First-principles data

Q: What does DFT-r2SCAN give for orthorhombic MgPdSi in Pnma?
A: The G is 43 GPa and the Young's modulus is 114 GPa.

Q: What does DFT-r2SCAN give for β′-molybdenum trioxide?
A: The G is 42 GPa and the Young's modulus is 89 GPa.